rhombohedral Tl2BaSe2O8 (R-3m, No. 166), applied [0001]–[11-20] shear of +1.8% / DFT (PBEsol) / energy relative to the unstrained cell: 0.207 meV/atom / shear stress: 0.220 GPa
tetragonal hafnium carbide (Hf3C2) (P4/mbm, No. 127) / DFT (PBEsol) (remark: doubtful) / density of states within about 0.2 eV of the Fermi level: 0.587 states/eV per atom
BaSrLaTaO6 (Cm), +1.5% uniaxial strain along [001] / DFT (PBEsol) / volume: 15.5 Å³ per atom
ZnAl4As4S (R3m) / MACE-MPA-0 (machine-learned potential) / lowest optical phonon at the zone centre (negative if imaginary): 50.40 cm⁻¹